With HSE06 ΔSCF, we obtain for an O atom (bonded to 3 Al at 1.73 to 1.82 Å; 4.6 Å from the defect's centre; 4.2 Å into the amorphous Al2O3 from the interface) at an O vacancy (charge 0; 3.3 Å into the amorphous Al2O3 from the interface) in a stack of Al₂O₃ on In₀.₅Ga₀.₅As(001) (cation-term.) (remark: atoms' shifts narrowly missed their lab check; one small model of the interface; the alloy is an ordered stand-in) a core-level O 1s binding-energy shift (relative to the same atom without the defect) of -0.08 eV. Calculations on a C atom (bonded to 2 H, C and S) of intact adsorbed EtSH on bare GaAs (110) substrate (coverage = 0.74/nm2) with r2SCAN ΔSCF on r2SCAN+rVV10 geometries (remark: its lab check passed, but had no case like this; less sure, as electrons probably drifted into a level that the hole pulls down) yield a core-level C 1s binding energy (from the vacuum level of the adsorbate-free surface, calibrated to one measured line) of 290.77 eV. Calculations on an isolated system of one neutral silicon atom and one neutral indium atom (b = 0 trajectory on the lowest electronic state found, as a function of relative translational energy) with scalar-relativistic PBE0 (remark: not checked against measurements) yield a distance of closest approach (at 1 eV) of 1.916 Å, a distance of closest approach (at 3 eV) of 1.793 Å, a distance of closest approach (at 10 eV) of 1.567 Å, a distance of closest approach (at 30 eV) of 1.305 Å, a distance of closest approach (at 100 eV) of 1.019 Å and a distance of closest approach (at 300 eV) of 0.789 Å. Calculations on Ca-Si co-doped wurtzite AlN with 16.7% Ca and 16.7% Si on the cation sites (film orientation (0001), +3% biaxial strain, Al₃₂Ca₈Si₈N₄₈ simulation cell, one quasi-random structure) with r2SCAN+rVV10 (remark: this method missed its lab check) yield an optical permittivity perpendicular to c of 4.58 and an optical permittivity along c of 4.62. With r2SCAN-D4//ωB97X-D3(BJ), we obtain for the reactant complex of the gas-phase abstraction Ni(EtCp)2 + H → Ni(cyclo[C(CHCH3)CHCHCHCH])(EtCp) + H2 (doublet) (remark: not checked against measurements) an enthalpy at 298 K relative to the separated reactants of -120.4 kJ/mol. Calculations on an O atom (bonded to 2 In and 1 Ga; 1.84 Å from the defect) at an O vacancy holding two H (charge +2; as one H on metal and a hydroxyl; the missing O was bonded to 3 In and 1 Ga; nearest metals In at 2.2 Å, In at 2.2 Å, In at 2.3 Å, Ga at 2.4 Å and In at 3.1 Å) in non-crystalline In–Ga–Zn oxide with [In]:[Ga]:[Zn] = 4:1:1 with r²SCAN (remark: such values missed their lab check; a learned potential made the glass) yield a quadrupole coupling C_Q of ¹⁷O of 3.93 MHz and a field-gradient asymmetry η of 0.63. Calculations on the reaction SiH3SiH2* → SiH3* + SiH2* on Co/Si-terminated CoSi(100) with harmonic transition-state theory on r2SCAN+rVV10//rev-vdW-DF2 (remark: the same calculation in rev-vdW-DF2 missed its lab check on barriers; the saddle has no imaginary mode on a rigid slab; the slab's lower magnetic state isn't used) yield a log10 of the forward rate constant in s⁻¹ (200 °C) of 9.4, a log10 of the forward rate constant in s⁻¹ (300 °C) of 10.0, a log10 of the forward rate constant in s⁻¹ (400 °C) of 10.4 and a log10 of the backward rate constant in s⁻¹ (300 °C, per site at unit coverages) of 11.3. Calculations on an isolated system of one neutral chlorine atom and one neutral yttrium atom (b = 0 trajectory on the lowest electronic state found, as a function of relative translational energy) with scalar-relativistic MP2 (remark: not checked against measurements; less sure, as one determinant describes the pair poorly) yield a distance of closest approach (at 100 eV) of 1.057 Å. With B2GP-PLYP-D3(BJ)//ωB97X-D3(BJ), we obtain for e + In(OH)₃ → OH + In(OH)₂+ + 2e (dissociative ionization, gas phase) (remark: not checked against measurements) a thermochemical threshold energy at 0 K of 11.20 eV. With B2GP-PLYP-D3(BJ)//ωB97X-D3(BJ), we obtain for the gas-phase dissociative ionization e⁻ + SnMe2I2 → SnMe2I + I⁺ + 2 e⁻ (remark: not checked against measurements) a thermochemical threshold energy at 0 K of 13.12 eV. With PBEsol ΔSCF on r2SCAN+rVV10 geometries, we obtain for a Cl atom (in Cl4Mo; bonded to Mo; one of 4 alike) of the adsorbed product of the step N-H* + MoCl5 → N-MoCl4* + HCl on (0001) face of beta-Si₃N₄ bearing 6.0 NH₂ and 6.0 NH species per square nanometre (coverage = 0.67/nm2) (remark: its lab check passed, but had no case like this; the product may have lower forms) a core-level Cl 2p3/2 binding energy (from the vacuum level of the adsorbate-free surface, calibrated to one measured line) of 201.81 eV. Calculations on a Zn atom (with a share of the trapped electrons; neighbours O at 1.99, 2.02 and 2.15 Å; nearest metal Ga at 2.44 Å; 2.67 Å from the defect) at an O vacancy holding one H (charge -1; as H on metal; the missing O was bonded to 2 In and 1 Zn; nearest metals In at 2.0 Å, In at 2.1 Å, Zn at 2.7 Å, Zn at 3.5 Å and In at 3.6 Å) in amorphous InGaZnO4 of low density (5.53 g/cm³) with HSE06 on r2SCAN geometries (remark: such values missed their lab check; a learned potential made the glass; it may ionize in a larger cell; metals trap two of the electrons, and in HSE06 such forms are almost never as stable as charge +1) yield a quadrupole coupling C_Q of ⁶⁷Zn of 38.9 MHz and a field-gradient asymmetry η of 0.15. Calculations on ZrO₂ in the tetragonal P42/nmc structure with La replacing 3.12% of the cations and F replacing 1.56% of the anions (fully relaxed, single Zr₃₁LaO₆₃F SQS) with r²SCAN (remark: not checked against measurements) yield a shortest edge of the pseudocubic cell of 5.114 Å, a middle edge of the pseudocubic cell of 5.117 Å and a longest edge of the pseudocubic cell of 5.250 Å. With r2SCAN+rVV10, we obtain for an isolated slab with 6 metal-atom layers built from bulk P21/c ZrO₂ in the (1̄11) orientation (no surface passivation, Y incorporated on Zr sites of the uppermost cation layer, 2 per 44 Å² cell along with 1 oxygen vacancy) (remark: not checked against measurements) a solution energy (taking up bixbyite Y2O3 and giving off monoclinic ZrO2) of -0.306 eV per Y and a change on doping in the vacuum-level step (face near the dopants minus far face) of -1.05 eV. With r²SCAN, we obtain for the [11̄0]-axis Σ3 (441)/(225) asymmetric tilt CSL boundary in Ta (bcc) (remark: a lower structure may exist; may depend on the cell's size) a radius of the largest interstitial hole, to the nearest nucleus of 2.20 Å. Calculations on gaseous AlBr3(thf) (name: tribromo(tetrahydrofuran)aluminium) with ωB97M-V//ωB97X-D3(BJ) yield a Al 3s share of the extra electron's orbital in the fragmented anion of 36 %, a Br 4p share of the extra electron's orbital in the fragmented anion of 29 %, a Al 3p share of the extra electron's orbital in the fragmented anion of 26 %, a share of the extra electron's orbital in the fragmented anion that lies outside the free atoms' occupied shells of 8 % and a root-mean-square radius of the extra electron's orbital in the fragmented anion of 2.2 Å.